crystal & symmetry & functional & computed direct gap E_g^dir [eV] & computed band-gap energy (incl. SOC) [eV] \\
\hline
ordered Cs0.5Na0.5Se & Pmc21 & HSE06 hybrid DFT & 2.13 & 1.97 \\